When ordered Sc0.25In0.5Ga0.25N in Cmmm, no. 65 is calculated with revPBE (remark: doubtful: it includes the strain energy of another functional's geometry), the formation energy is -0.10 eV atom⁻¹. When VPtNi in C2/c is calculated with GGA-PBEsol, the formation energy is -0.45 eV atom⁻¹. We ran PBE+D3(BJ) on NbWTa2S6Se2 in Pm and found that its formation energy is -1.01 eV atom⁻¹. When BAs (boron arsenide) in Fmm2, no. 42 is calculated with PET-OMAD-S (machine-learned potential) (remark: doubtful: it includes the strain energy of another functional's geometry), the formation energy is 0.46 eV atom⁻¹. When AuPtAg in C2/c, no. 15 is calculated with LAK (remark: doubtful: it includes the strain energy of another functional's geometry), the formation energy is 0.02 eV atom⁻¹. When Ta2TiSi6 in C222, no. 21 is calculated with PET-OMAD-S (machine-learned potential), the formation energy is -0.61 eV atom⁻¹. When NiCoSi2 in Pmm2, no. 25 is calculated with GGA-PBE, the formation energy is -0.46 eV atom⁻¹. We ran PET-OMat-S (machine-learned potential) on PtNiHf2Ge2 in P-4m2, no. 115 and found that its formation energy is -0.84 eV atom⁻¹. We ran r²SCAN on Fe2BaS3 in Cmcm, no. 63 (remark: doubtful: it includes the strain energy of another functional's geometry) and found that its formation energy is -1.00 eV atom⁻¹. When HfZrGe2O8 in I-4m2 is calculated with GGA-PBEsol (remark: doubtful: it includes the strain energy of another functional's geometry), the formation energy is -2.66 eV atom⁻¹. When ordered ScTa0.5Nb0.5O4 in C2, no. 5 is calculated with GGA-PBE, the formation energy is -3.11 eV atom⁻¹. We ran SevenNet-l3i5 (machine-learned potential) on AlBN2 in Cm, no. 8 and found that its formation energy is -1.06 eV atom⁻¹.